[HSE06] MnTa4(110) surface (I4/m, #87), 5.1 Å slab: calculated electronic band gap = 0.00 eV